Calculated properties

PET-OMAD-S (machine-learned potential) run on LaZnGe (space group #129) (remark: without LO-TO splitting) finished: highest optical phonon frequency at Γ = 193 cm^-1
r²SCAN run on YRhPdIn (space group #216) (remark: without LO-TO splitting) finished: highest optical phonon frequency at Γ = 180 cm^-1